At the r2SCAN+rVV10 level, K2LaSbTe4 [P2/m] shows a cell volume per atom of 37 Å3/atom.
At the DFT (r2SCAN) level, IrRhLaP2 [P4/nmm, tetragonal] shows an intensity reflection coefficient at 450 nm of 39 %, an intensity reflection coefficient at 550 nm of 42 %, an intensity reflection coefficient at 633 nm of 47 % and an intensity reflection coefficient at 650 nm of 48 %.
At the DFT (r2SCAN) level, ZnFe7 [I4/mmm, tetragonal] shows an average QTAIM charge of Fe of 0.01 e and an average QTAIM charge of Zn of -0.10 e.
At the DFT (r2SCAN) level, morinite (NaCa2Al2(PO4)2(OH)F4·2H2O) shows a formation enthalpy of -2.7 eV atom⁻¹.